r²SCAN on r²SCAN+rVV10 geometries gives a C atom (in C10H11HfO; bonded to H, 2 C and Hf; one of 10 alike) of the adsorbed product of the step O-Hf(C5H5)2Cl* + H2O → O-Hf(C5H5)2(OH)* + HCl (earlier: HfCp2Cl2 binds at O-H and loses Cl as HCl) on (101) face of alpha-cristobalite SiO2 carrying 4.9 hydroxyls per square nanometre as single silanols (adsorbed at a surface density of 0.61 × 10¹⁴ per cm²) (remark: the product may have lower forms) an initial-state Bader charge of C (no core hole) of -0.19 e, a Bader atomic charge q(C) in the core-hole final state, hole charge counted of -1.28 e, an increase in the adsorbate's Bader electron population with the core hole (an overestimate of the charge transfer) of 0.09 and a spread of the C 1s initial-state shifts across like atoms (highest minus lowest) of 0.38 eV.
r2SCAN gives a nitrogen interstitial defect paired with the carbon self-interstitial in 4H-SiC in P6_3mc (4H structure, charge state -1, at the carbon site coordinated by 4 silicon atoms at 1.89 Å) a Bader atomic charge at a single C site (distance to defect centre: 1.0 Å) of -0.96 e, a Bader atomic charge at a single C site (distance to defect centre: 1.1 Å) of -1.29 e, a Bader atomic charge at a single Si site (distance to defect centre: 1.3 Å) of 2.86 e, a Bader atomic charge at a single Si site (distance to defect centre: 2.3 Å) of 2.75 e, a Bader atomic charge at a single Si site (distance to defect centre: 2.5 Å) of 2.74 e and a Bader atomic charge at a single C site (distance to defect centre: 2.5 Å) of -2.07 e.
r²SCAN on r²SCAN+rVV10 geometries predicts that a C atom (bonded to H and 2 C, and to Mo of the surface) of intact adsorbed (benzene)(1,3-cyclohexadiene)ruthenium on Mo(110) with one threefold-site O atom per two top-layer Mo atoms (2×1 periodicity) (adsorbed at a surface density of 0.89 × 10¹⁴ per cm²) (remark: partly dissociated, with a bond stretched by over 18%; at best metastable, as a reacted form is lower) has an initial-state Bader charge of C (no core hole) of -0.22 e, a Bader atomic charge q(C) in the core-hole final state, hole charge counted of -1.22 e and an increase in the adsorbate's Bader electron population with the core hole (an overestimate of the charge transfer) of 0.84.
r²SCAN on r²SCAN+rVV10 geometries gives a C atom (bonded to 3 H and Si; C-Si 1.86 Å; one of 4 alike) of intact adsorbed SiMe3(NHSiMe3) on (0001) face of ruthenium with 25% of its hcp hollows filled by oxygen in a 2×2 superstructure (adsorbed at a surface density of 0.99 × 10¹⁴ per cm²) (remark: the hole is probably overscreened in this small cell) a Bader atomic charge q(C) in the core-hole final state, hole charge counted of -1.40 e and an increase in the adsorbate's Bader electron population with the core hole (an overestimate of the charge transfer) of 0.29.
r²SCAN on r²SCAN+rVV10 geometries gives a C atom (in C6H13S; bonded to 2 H, C and S) of reacted HexSH (split into C6H13S (on W) and H (on W)) on pristine tungsten (110) substrate (adsorbed at a surface density of 0.88 × 10¹⁴ per cm²) (remark: other products may be lower) an initial-state Bader charge of C (no core hole) of -0.07 e, a Bader atomic charge q(C) in the core-hole final state, hole charge counted of -1.07 e and an increase in the adsorbate's Bader electron population with the core hole (an overestimate of the charge transfer) of 0.75.
r²SCAN on r²SCAN+rVV10 geometries predicts that a C atom (bonded to 3 H and C) of intact adsorbed EtSH on pristine copper (111) substrate (adsorbed at a surface density of 1.14 × 10¹⁴ per cm²) has an initial-state Bader charge of C (no core hole) of -0.01 e.
r²SCAN on r²SCAN+rVV10 geometries predicts that a C atom (bonded to 3 H and Si; one of 3 alike) of intact adsorbed SiMe3Cl on bare Si(100) slab with p(2×2) dimer buckling (adsorbed at a surface density of 0.85 × 10¹⁴ per cm²) (remark: at best metastable, as a reacted form is lower) has an initial-state Bader charge of C (no core hole) of -0.78 e, a Bader atomic charge q(C) in the core-hole final state, hole charge counted of -1.43 e, an increase in the adsorbate's Bader electron population with the core hole (an overestimate of the charge transfer) of 0.14 and a spread of the C 1s initial-state shifts across like atoms (highest minus lowest) of 0.23 eV.
r2SCAN predicts that a carbon dopant on an oxygen site paired with a carbon dopant on an aluminum site in α-Al2O3 (charge -3, atom: C with 1 C at 1.25 Å and 1 Al at 2.06 Å, part of the defect) has a ground-state partial charge on carbon from Bader analysis of -0.94 e.
r²SCAN on r²SCAN+rVV10 geometries predicts that a C atom (in C4F6, which has no bond to the surface; bonded to 2 F and 2 C; one of 2 alike) of reacted octafluorocyclobutane (split into C4F6 (with no bond to the surface) and 2 × F (on Si)) on bare Pnma-NiSi(010) (shortest cell edge along b) (adsorbed at a surface density of 0.89 × 10¹⁴ per cm²) (remark: the thin slab distorts; the surface is metastable, as it has a lower form; other products may be lower) has an initial-state Bader charge of C (no core hole) of 1.29 e.
r²SCAN on r²SCAN+rVV10 geometries predicts that a C atom (bonded to 2 H and 2 C) of intact adsorbed CpH on clean NiAl(110) surface (adsorbed at a surface density of 1.08 × 10¹⁴ per cm²) has an initial-state Bader charge of C (no core hole) of -0.05 e, a Bader atomic charge q(C) in the core-hole final state, hole charge counted of -1.10 e and an increase in the adsorbate's Bader electron population with the core hole (an overestimate of the charge transfer) of 0.72.
r²SCAN on r²SCAN+rVV10 geometries gives a C atom (bonded to O and Co, and to 2 Ru and Al of the surface; one of 3 alike) of intact adsorbed dicobalt hexacarbonyl tert-butylacetylene on clean RuAl(110) surface (adsorbed at a surface density of 1.00 × 10¹⁴ per cm²) (remark: at best metastable, as a reacted form is lower) an initial-state Bader charge of C (no core hole) of 0.27 e, a Bader atomic charge q(C) in the core-hole final state, hole charge counted of -0.36 e, an increase in the adsorbate's Bader electron population with the core hole (an overestimate of the charge transfer) of 1.04 and a spread of the C 1s initial-state shifts across like atoms (highest minus lowest) of 0.06 eV.
r²SCAN on r²SCAN+rVV10 geometries gives a surface C atom (bonded to 6 Ta; 2.2 Å below the surface's top heavy atom; one of 13 alike) of clean TaC(100) surface an initial-state Bader charge of C (no core hole) of -1.91 e and a Bader atomic charge q(C) in the core-hole final state, hole charge counted of -1.86 e.
r²SCAN on r²SCAN+rVV10 geometries gives a C atom (bonded to 3 H and C; one of 2 alike) of intact adsorbed acetone on CoSi2(111) (bare, Si-Co-Si termination) (adsorbed at a surface density of 0.91 × 10¹⁴ per cm²) (remark: a bond of the surface opens) an initial-state Bader charge of C (no core hole) of 0.02 e, a Bader atomic charge q(C) in the core-hole final state, hole charge counted of -1.10 e and an increase in the adsorbate's Bader electron population with the core hole (an overestimate of the charge transfer) of 0.35.
r²SCAN on r²SCAN+rVV10 geometries gives a C atom (bonded to 3 H and C) of intact adsorbed BuSH on OH-terminated m-HfO2(-111) (terminal OH: 2.3 nm⁻², bridging OH: 2.3 nm⁻²) (adsorbed at a surface density of 0.76 × 10¹⁴ per cm²) an initial-state Bader charge of C (no core hole) of 0.03 e, a Bader atomic charge q(C) in the core-hole final state, hole charge counted of -1.11 e and an increase in the adsorbate's Bader electron population with the core hole (an overestimate of the charge transfer) of 0.07.
r²SCAN on r²SCAN+rVV10 geometries predicts that a C atom (in C2H6Ga; bonded to 3 H and Ga; one of 2 alike) of reacted GaMe3 (split into C2H6Ga (on O) and CH3 (on Ga)) on amorphous InGaZnO4 with a surface OH density of 6.9 nm⁻² (adsorbed at a surface density of 0.86 × 10¹⁴ per cm²) (remark: one small patch, and a learned potential made the glass; the surface is metastable, as it has a lower form; other products may be lower) has an initial-state Bader charge of C (no core hole) of -0.44 e, a Bader atomic charge q(C) in the core-hole final state, hole charge counted of -1.22 e, an increase in the adsorbate's Bader electron population with the core hole (an overestimate of the charge transfer) of 0.18 and a spread of the C 1s initial-state shifts across like atoms (highest minus lowest) of 0.08 eV.
r²SCAN on r²SCAN+rVV10 geometries gives a C atom (bonded to 3 H and Si; one of 2 alike) of intact adsorbed SiMe2(NMe2)2 on hydroxylated monoclinic ZrO2(-111), with 4.5 bridging OH per nm² (coverage 0.75 per nm²) (remark: a bond of the surface opens) an initial-state Bader charge of C (no core hole) of -0.69 e, a Bader atomic charge q(C) in the core-hole final state, hole charge counted of -1.39 e, an increase in the adsorbate's Bader electron population with the core hole (an overestimate of the charge transfer) of 0.12 and a spread of the C 1s initial-state shifts across like atoms (highest minus lowest) of 0.09 eV.